Calculations on LaSc₅O₉ (Cm) (ε_[010] = -2.4%, uniaxial) with LDA yield a theoretical direct band gap of 3.156 eV.
Calculations on YAlPAs (R3m) with sX-LDA yield a theoretical direct band gap of 1.814 eV.
Calculations on RbCaSbI₆ (P312) (+1.5% biaxial strain parallel to (0001), zero out-of-plane strain) with r2SCAN+D4 yield a theoretical direct band gap of 2.784 eV.
With HSE06, we obtain for RbAuH2I4 (I222) a theoretical direct band gap of 3.321 eV and a directional harmonic mean hole mass ⟨1/mh*⟩⁻¹ of 1.121 m_e.
Calculations on CN6O (Pnma) (at 8 GPa) with r2SCAN+D3(BJ) yield a theoretical direct band gap of 3.605 eV.
With HSE06, we obtain for PbSWO₆ (P3) (in the unit cell of BaSWO₆) a theoretical direct band gap of 4.252 eV.
Calculations on CdTl2SiSe4 (I-42m) (on the lattice of MgTl2SiSe4) with DD-RSH-CAM+SOC yield a theoretical direct band gap of 1.253 eV.
With PBEsol, we obtain for RbTaAs₂ (I4̄2d) (in the unit cell of KTaAs₂) a theoretical direct band gap of 0.586 eV.
With r2SCAN+rVV10, we obtain for Zn₂TiGeO₆ (R3) a theoretical direct band gap of 3.353 eV.
With HSE06, we obtain for BaY₂O₄ (Fd3̄m) (under biaxial strain of +2.25% in the (110) plane) a theoretical direct band gap of 5.136 eV.
Calculations on InGaSe₂I₂ (Cm) (under biaxial strain of -0.75% in the (010) plane) with HSE06+D3(BJ) yield a theoretical direct band gap of 1.974 eV, an energy relative to the unstrained structure of 0.449 meV per atom and a mean in-plane stress σ∥ (positive = tensile) of -0.317 GPa.
With PBE0, we obtain for ZnHg₂S₃ (Cc) a theoretical direct band gap of 1.802 eV.